When the (010) surface of Cd3InCr8AsSe3S12 (space group Pm) is calculated with DFT-r2SCAN (remark: may be polar), the surface energy is 0.9 J/m2.
We ran DFT-r2SCAN on Pd2Te (space group Pnma) and found that its energy of formation is -0.3 eV/atom.
We ran DFT-r2SCAN on the (11-21) surface plane of Ti3GaB8 (space group P6/mmm, hexagonal) and found that its surface energy is 2.3 J/m2.
When BaYCuO3 (space group Pbcm, orthorhombic) is calculated with DFT-r2SCAN, the density is 5.26 g/cm³, the energy above competing phases is 41 meV/atom and the cohesive energy is 5.77 eV/atom.
We ran DFT-HSE06 on Ba2La4Al3Ti2WO18 (space group P1, triclinic) and found that its energy of formation is -3.2 eV/atom.
When Fe4Ni3PtSi16 (space group P4/mmm, tetragonal) is calculated with DFT-PBEsol, the net moment is 0.0 μB/atom.
When AgMo(PO4)F2 (space group P212121, orthorhombic) is calculated with r2SCAN+U, the volume is 13 Å³/atom.
We ran GW (G₀W₀@r2SCAN) on Sr4Sb2O9 (space group P21/c, monoclinic) (start: r²SCAN) and found that its computed band gap is 3.9 eV.
When Mn2SiO6 (space group Pbcn, orthorhombic) is calculated with DFT-HSE06, the Young's modulus in HSE06 is 440 GPa, the shear modulus is 179.2 GPa and the bulk modulus in HSE06 is 270 GPa.
We ran r2SCAN+U on Ni3NbO6 (space group P21/c, monoclinic) and found that its density is 5.78 g/cm³ and its energy above competing phases is 69 meV/atom.
We ran r2SCAN+rVV10 on BiGeRuO7 (space group Cmc21, orthorhombic) and found that its largest atomic moment is 0.35 μB, its magnetisation is 0.00 T and its lead of parallel spins over the best other order is -4 meV per magnetic atom.
When the (210) surface plane of SrLa5Ni2N6 (space group P4/nmm, tetragonal) is calculated with DFT-r2SCAN, the surface energy is 1.0 J/m2.
When YW4B (space group Pmmn, orthorhombic) is calculated with DFT-r2SCAN, the volume is 16 Å³/atom.
When CaNi2O3(O2) (space group Pmmn, orthorhombic) is calculated with DFT-HSE06, the computed least direct gap is 1.91 eV, the density is 3.86 g/cm³ and the energy above competing phases is 149 meV/atom.
We ran r2SCAN+U on CuMoO3 (space group R-3c, rhombohedral) and found that its net moment is 0.2 μB/atom.
When Nb2Si (space group Pnma, orthorhombic) is calculated with DFT-r2SCAN, the energy of formation is -0.6 eV/atom.
When LaCuO3 (space group Pm-3m) is calculated with DFT-r2SCAN, the density is 7.34 g/cm³ and the cohesive energy is 5.52 eV/atom.
We ran DFT-r2SCAN on the (110) surface plane of Mn2Al5 (space group P4/mbm, tetragonal) and found that its surface energy is 1.4 J/m2.
We ran r2SCAN+U on ZnNi2GeO5 (space group C2) and found that its net moment is 0.1 μB/atom.
We ran DFT-HSE06 on ZnWN2 (space group P63mc, hexagonal) and found that its computed least direct gap is 1.92 eV.
When Co2RhSi (space group P-3m1) is calculated with DFT-r2SCAN, the net moment is 0.0 μB/atom.
We ran r2SCAN+U+rVV10 on CrSn2O6 (space group P21/c, monoclinic) (remark: the magnetic order is undecided) and found that its net moment is 0.2 μB/atom.
When Ca2CuZn2N3 (space group C2/c, monoclinic) (NM calculation) is calculated with DFT-r2SCAN, the energy of formation is -0.5 eV/atom.
We ran DFT-r2SCAN on the (01-12) surface plane of CoTiN2 (space group P3m1, trigonal) and found that its surface energy is 1.6 J/m2.
We ran DFT-HSE06 on SbS2F6 (space group P-1) and found that its computed least direct gap is 3.26 eV.
When TaNb3Mn8Sn4 (space group Pm-3m, cubic) is calculated with DFT-PBEsol, the largest atomic moment is 0.59 μB, the magnetisation is 0.19 T, the size of the spin polarisation at Fermi level is 88 % and the lead of parallel spins over the best other order is 21 meV per magnetic atom.
When YAl4N5 (space group Pca21, orthorhombic) is calculated with DFT-r2SCAN, the net moment is 0.0 μB/atom.
When InPaO4 (space group P21212, orthorhombic) is calculated with DFT-r2SCAN, the net moment is 0.0 μB/atom.
When SrLa3SbSe4 (space group C2/c, monoclinic) is calculated with DFT-r2SCAN, the volume is 30 Å³/atom.
We ran DFT-HSE06 on Cd3BeTe4 (space group Pmn21, orthorhombic) and found that its energy of formation is -0.5 eV/atom.
When the (110) surface of Sm2MoMn3Ge4 (space group C222) is calculated with DFT-r2SCAN, the surface energy is 1.4 J/m2.
We ran DFT-r2SCAN on MnGeO4 (space group I41md, tetragonal) and found that its largest altermagnetic splitting is 0.38 eV, its mean altermagnetic splitting is 0.080 eV and its lead of the best altermagnetic order over the best other is 0.0 meV per magnetic atom.